Calculated properties

formula & space group & system & functional & remark & result \\
\hline
paratellurite (TeO₂) & - & Er dopant on a Te site & r²SCAN & - & closest erbium–oxygen distance, charge state +2 2.20 Å; erbium displacement from the lattice site in the +2 charge state 0.88 Å; closest erbium–oxygen distance, charge state +1 2.18 Å; erbium displacement from the lattice site in the +1 charge state 0.63 Å; closest erbium–oxygen distance, charge state -1 2.13 Å; erbium displacement from the lattice site in the -1 charge state 0.29 Å \\
ordered Mg₀.₇₅Cd₀.₂₅Te & P4̄3m, cubic & Co dopant on a Cd site, ordered alloy & HSE & this method missed its lab check on levels & emission FWHM at 300 K for hole capture in charge state -1 0.25 eV \\
B2 Ta1 & P6/mmm, hexagonal & In dopant on a B site & RPBE on r2SCAN geometries & not checked against measurements & solution energy of In relative to bulk In and bulk B 8.13 eV \\
oxidation of the Si–Si bond in the silicon cluster model SiH₂(SiH₃)-SiH₃ by HO₂⁻ in aqueous solution & - & stepwise oxidation mechanism, 6 additional explicit waters, etchant concentration 1 mol/L & LC-ωPBE-D3(BJ)/SMD//B3LYP-D4 & this method missed its lab check & reactant-complex free energy at 25 °C, referenced to the free reactants 38.0 kJ mol⁻¹; ΔG‡(TS1) vs. separated reactants (Si–O formation, 25 °C) 42.0 kJ mol⁻¹; relative Gibbs energy of the intermediate (bond unbroken, 25 °C, separated reactants = 0) 32.9 kJ mol⁻¹; relative Gibbs energy of TS2 at 25 °C (forming Si–O, breaking Si–Si and O–O, separated reactants = 0) 87.1 kJ mol⁻¹; Gibbs energy ΔG of the post-reactive complex relative to the reactants at infinite separation (25 °C) -477.6 kJ mol⁻¹ \\
ferroelectric Pca2_1 HfO₂(111) film sandwiched between Ru(0001) electrodes under short-circuit conditions & - & 8 cation planes thick, hcp Ru strained to fit the film, abrupt single-domain model, polarization counted from cubic fluorite, planes counted from the interface that the polarization points away from & r2SCAN+rVV10 & not checked against measurements & mean QTAIM charge of the cations in cation plane 1 2.57 e; mean QTAIM charge of the cations in cation plane 2 2.66 e; mean QTAIM charge of the cations in cation plane 3 2.66 e; mean QTAIM charge of the cations in cation plane 4 2.66 e; mean QTAIM charge of the cations in cation plane 5 2.66 e; mean QTAIM charge of the cations in cation plane 6 2.66 e \\
amorphous oxide with a metal composition of In:Ga:Zn = 1:3:2 & - & O atom (neighbours Ga at 1.93 Å (which has 4 O), Zn at 2.02 Å (4 O), Zn at 2.02 Å (4 O), In at 2.11 Å (4 O); 3.98 Å from the defect) at an O vacancy (charge 0; the missing O was bonded to 1 In, 2 Ga and 1 Zn; nearest metals In at 1.6 Å, Ga at 2.0 Å, Zn at 2.1 Å, Ga at 2.2 Å and Zn at 3.6 Å) & r²SCAN & not checked against measurements; a learned potential made the glass; with the core hole its sign may differ & O 1s binding energy shift in the initial-state approximation, relative to the O mean in the pristine film 0.41 eV; initial-state O 1s core-level binding energy shift relative to the same atom in the defect-free structure 0.44 eV \\
bimolecular oxidative-addition reaction between Ru(CH₂CHCH₂)₂(g) and CH₄(g) producing RuH(CH₂CHCH₂)₂(CH₃)(g) & - & - & CCSD(T)//ωB97X-D3(BJ) & the same calculation in ωB97M-V missed its lab check on transition metals' reaction enthalpies; a species has a lower, rearranged form & 298 K reaction enthalpy -15.4 kJ mol⁻¹ \\
rhodium 2-atom cluster on the bare buckled-dimer Si₀.₅Ge₀.₅(100) p(2×2) surface & - & best structure found, including reacted configurations & GGA-PBEsol & the same calculation in r2SCAN+rVV10 missed its lab check; an atom lies within the surface; the lowest form lies wholly beneath the top layer; it reacts with the surface, and a lower structure may well be missing & energy released per atom when isolated adatoms aggregate into the cluster (positive if exothermic) 0.49 eV; excess energy per atom relative to the bulk metal -0.22 eV \\
reaction Ti(N(CH3)2)2Cl2* → Ti(N(CH3)2)Cl2* + N(CH3)2* on Al-terminated Al3Ti(110) precovered with 17.1 H per nm² & - & 1.4 nm² surface supercell & rev-vdW-DF2 & this method missed its lab check on clean surfaces' barriers; the layer rearranges into a higher form than its reference, and a lower one may exist; the search may have missed a lower arrangement of the layer & forward activation barrier from the adsorbed reactant 0.58 eV; transition-state energy referenced to the vapour-phase reactant -0.75 eV; transition-state destabilisation relative to the clean surface, both energies referenced to the gas (positive = less stable) 0.76 eV \\
monoclinic ZrO₂ & - & N dopant on an O site paired with a C dopant on an O site, charge +2, spin 1/2, on the O site with 3 Zr at a mean 2.09 Å and the O site with 3 Zr at a mean 2.09 Å, about C1 symmetry, nucleus: O with 4 Zr at 2.13 to 2.29 Å, 2.61 Å from the atom with the most spin & PBEsol on HSE06 geometries & - & isotropic part of the ¹⁷O hyperfine tensor -10.3 MHz; A_dip(¹⁷O) (A∥ = A_iso + 2A_dip) -2.49 MHz; ¹⁷O quadrupole coupling constant -0.92 MHz; site spin magnetisation (Voronoi-cell integration) 0.021 electrons \\
Mg+Nb co-substituted HfO₂ with the tetragonal P42/nmc structure (cation-site fractions: 3.12% Mg, 6.25% Nb) & - & zero stress, one Hf₂₉Nb₂MgO₆₄ special quasirandom structure (SQS) & r2SCAN+rVV10 & - & average volume per cation 32.95 Å³ \\
amorphous HfO2 on amorphous In2O3 & - & In atom (bonded to 6 O at 2.11 to 2.32 Å; 4.3 Å from the defect's centre; 2.1 Å into the amorphous In2O3 from the interface) at an In vacancy with added 3 H (charge +6; 3.0 Å into the amorphous In2O3 from the interface) in a stack & PBEsol ΔSCF on HSE06 geometries & atoms' shifts narrowly missed their lab check; one small model of the interface; includes a wider rearrangement of the stack; an unsure alignment & ΔBE (In 3d, same atom, with defect minus without) 0.92 eV; initial-state In 3d binding energy shift relative to the same atom in the defect-free structure 0.91 eV; final-state relaxation contribution to the In 3d BE shift vs. the same atom with no defect 0.01 eV \\
amorphous In-Ga oxide (In:Ga = 1:5) & - & O atom (bonded to 2 In and 1 Ga; to 1 In and 2 Ga without the defect; 2.45 Å from the defect) at interstitial H (charge -1; as H on metal; nearest metals Ga at 1.5 Å, In at 2.5 Å, Ga at 2.8 Å, Ga at 2.9 Å and Ga at 3.2 Å) & HSE06 on r2SCAN geometries & such values missed their lab check; a learned potential made the glass; usually not the lowest form at this charge & ¹⁷O QCC (C_Q) 5.94 MHz \\
(0001) face of GaN with three quarters of its outermost gallium atoms bound to OH and the remainder to H₂O & - & F atom (in F6Mo; bonded to Mo, and to Ga of the surface; one of 2 alike) of reacted MoF6 (turned into F6MoO (with O from the slab, on Ga)), coverage 0.95 × 10¹⁴ cm⁻² & r2SCAN on r2SCAN+rVV10 geometries & the slab has an unscreened polarization field; the surface is metastable, as it has a lower form; other products may be lower & Bader charge on F in the ground state -0.75 e; net Bader charge of the core-ionized fluorine atom, core-hole charge included -0.05 e; increase in the adsorbate's Bader electron population with the core hole (an overestimate of the charge transfer) 0.19 \\
cubic In₂O₃ & - & P dopant on an O site, charge +2, spin 1/2, about C1 symmetry, nucleus: P with 1 O at 1.61 Å and 3 In at 2.36 to 2.74 Å, part of the defect and with the most spin & r2SCAN on HSE06 geometries & this charge is never the stable one & site spin magnetisation (Voronoi-cell integration) 0.577 electrons \\
HfO₂(001) (monoclinic, clean surface) & - & surface Hf atom (bonded to 4 O and 2 H, and to Si of the adsorbate; 0.8 Å below the adsorbate-free surface's top heavy atom) beside intact adsorbed Si2H6, coverage 0.95 × 10¹⁴ cm⁻² & PBEsol ΔSCF on r2SCAN+rVV10 geometries & its lab check passed, but had no case like this; the surface is metastable, as it has a lower form; its calibration, in a metal, may not carry over; at best metastable, as a reacted form is lower; a bond of the surface opens; less sure for a transition metal in a compound & Hf 4f7/2 BE (vs. E_vac of the adsorbate-free surface, one-point calibration to experiment) 21.59 eV \\